Calculated properties

monoclinic (P21/c) ZrO2 with Ba on 3.12% of the cation sites and compensating vacancies on 1.56% of the O sites, clamped to the polar phase's (001) plane at +1% biaxial strain, in its own lowest orientation, one quasi-random Zr31BaO63 cell by r2SCAN (remark: not checked against measurements) → ΔE relative to the polar Pca2_1 film -31.7 meV per formula unit
tetragonal P42/nmc Hf₀.₅Zr₀.₅O₂ with Ce substituting 6.25% of the cations, epitaxially strained to the (111) plane of the polar phase at +3% biaxial strain, in its own lowest-energy orientation, single Hf₁₅Zr₁₅Ce₂O₆₄ SQS by r2SCAN (remark: the same calculation in r2SCAN+rVV10 missed its lab check; the tetragonal cell is distorted, and is tetragonal only on average) → ΔE relative to the polar Pca2_1 film 0.9 meV per formula unit
antipolar orthorhombic (Pbca) Hf₀.₅Zr₀.₅O₂ doped with 6.25 cat.% Y, charge-compensated by oxygen vacancies on 1.56% of the O sites, epitaxially strained to the (001) plane of the polar phase at +1% biaxial strain, in its own lowest-energy orientation, single Hf₁₅Zr₁₅Y₂O₆₃ SQS by LDA (remark: not checked against measurements) → ΔE relative to the polar Pca2_1 film -16.2 meV per formula unit
ZrO₂ in the tetragonal P42/nmc structure with Gd replacing 6.25% of the cations, charge-balanced by vacancies on 1.56% of the O sites, epitaxially strained to the (111) plane of the polar phase at -2% biaxial strain, in its own lowest-energy orientation, single Zr₃₀Gd₂O₆₃ SQS by PBEsol (remark: the same calculation in r2SCAN+rVV10 missed its lab check; the polar phase is strongly distorted) → ΔE relative to the polar Pca2_1 film -12.4 meV per formula unit
antipolar orthorhombic (Pbca) ZrO2, clamped to the polar phase's (111) plane at -1% biaxial strain, in its own lowest orientation by r2SCAN (remark: not checked against measurements) → ΔE relative to the polar Pca2_1 film -13.4 meV per formula unit
vacancy-compensated Ca-doped Pca2₁ Hf₀.₅Zr₀.₅O₂, Ca on 3.12% of cation sites and vacancies on 1.56% of O sites, epitaxially strained to the (001) plane of the polar phase at +1% biaxial strain, in its own lowest-energy orientation, single Zr₁₆Hf₁₅CaO₆₃ SQS by r2SCAN (remark: not checked against measurements) → ΔE relative to the polar Pca2_1 film -5.5 meV per formula unit
Ti-doped monoclinic Hf₀.₅Zr₀.₅O₂ (P21/c) with 6.25% of cation sites substituted, epitaxially strained to the (001) plane of the polar phase at +1% biaxial strain, in its own lowest-energy orientation, single Hf₁₅Zr₁₅Ti₂O₆₄ SQS by r2SCAN (remark: not checked against measurements) → ΔE relative to the polar Pca2_1 film -46.6 meV per formula unit
tetragonal (P42/nmc) ZrO2 with Y on 6.25% of the cation sites and compensating vacancies on 1.56% of the O sites, clamped to the polar phase's (001) plane at 0% biaxial strain, in its own lowest orientation, one quasi-random Zr30Y2O63 cell by LDA (remark: the same calculation in r2SCAN+rVV10 missed its lab check) → ΔE relative to the polar Pca2_1 film -4.6 meV per formula unit
antipolar orthorhombic (Pbca) Hf₀.₅Zr₀.₅O₂ doped with 6.25 cat.% La, charge-compensated by oxygen vacancies on 1.56% of the O sites, epitaxially strained to the (111) plane of the polar phase at +1% biaxial strain, in its own lowest-energy orientation, single Hf₁₅Zr₁₅La₂O₆₃ SQS by r2SCAN+rVV10 (remark: not checked against measurements) → ΔE relative to the polar Pca2_1 film -10.5 meV per formula unit
antipolar orthorhombic (Pbca) ZrO2 with Sc on 6.25% of the cation sites and compensating vacancies on 1.56% of the O sites, clamped to the polar phase's (001) plane at 0% biaxial strain, in its own lowest orientation, one quasi-random Zr30Sc2O63 cell by LDA (remark: not checked against measurements) → ΔE relative to the polar Pca2_1 film -9.0 meV per formula unit
antipolar orthorhombic (Pbca) Hf₀.₅Zr₀.₅O₂ doped with 6.25 cat.% Gd, charge-compensated by oxygen vacancies on 1.56% of the O sites, epitaxially strained to the (001) plane of the polar phase at -2% biaxial strain, in its own lowest-energy orientation, single Hf₁₅Zr₁₅Gd₂O₆₃ SQS by HSE06 on r2SCAN+rVV10 geometries (remark: not checked against measurements) → ΔE relative to the polar Pca2_1 film -39.8 meV per formula unit
tetragonal-phase Hf₀.₅Zr₀.₅O₂ with space group P42/nmc, epitaxially strained to the (111) plane of the polar phase at -3% biaxial strain, in its own lowest-energy orientation, single Hf₁₆Zr₁₆O₆₄ SQS by HSE06 on r2SCAN+rVV10 geometries (remark: the same calculation in r2SCAN+rVV10 missed its lab check; the tetragonal cell is distorted, and is tetragonal only on average) → ΔE relative to the polar Pca2_1 film -49.5 meV per formula unit
non-polar orthorhombic (Pbcn) HfO2, clamped to the polar phase's (001) plane at +2% biaxial strain, in its own lowest orientation by HSE06 on r2SCAN+rVV10 geometries (remark: not checked against measurements) → ΔE relative to the polar Pca2_1 film 47.3 meV per formula unit
Ce-doped monoclinic ZrO₂ (P21/c) with 6.25% of cation sites substituted, epitaxially strained to the (111) plane of the polar phase at -3% biaxial strain, in its own lowest-energy orientation, single Zr₃₀Ce₂O₆₄ SQS by LDA (remark: not checked against measurements) → ΔE relative to the polar Pca2_1 film 27.6 meV per formula unit
ZrO₂ with the monoclinic P21/c structure, Al acceptors on 6.25% of the cation sublattice, O-site vacancies (1.56%) providing charge compensation, epitaxially strained to the (001) plane of the polar phase at -3% biaxial strain, in its own lowest-energy orientation, single Zr₃₀Al₂O₆₃ SQS by HSE06 on r2SCAN+rVV10 geometries (remark: not checked against measurements) → ΔE relative to the polar Pca2_1 film -46.4 meV per formula unit
Ti-doped orthorhombic Pbcn HfO₂ with 6.25% of cation sites doped, epitaxially strained to the (001) plane of the polar phase at -3% biaxial strain, in its own lowest-energy orientation, single Hf₃₀Ti₂O₆₄ SQS by LDA (remark: not checked against measurements) → ΔE relative to the polar Pca2_1 film 31.4 meV per formula unit
antipolar orthorhombic (Pbca) HfO₂ doped with 3.12 cat.% Mg, charge-compensated by oxygen vacancies on 1.56% of the O sites, epitaxially strained to the (001) plane of the polar phase at 0% biaxial strain, in its own lowest-energy orientation, single Hf₃₁MgO₆₃ SQS by PBEsol (remark: not checked against measurements) → ΔE relative to the polar Pca2_1 film -12.3 meV per formula unit
vacancy-compensated Ca-doped Pca2₁ ZrO₂, Ca on 3.12% of cation sites and vacancies on 1.56% of O sites, epitaxially strained to the (111) plane of the polar phase at +2% biaxial strain, in its own lowest-energy orientation, single Zr₃₁CaO₆₃ SQS by PBEsol (remark: not checked against measurements) → ΔE relative to the polar Pca2_1 film 0.0 meV per formula unit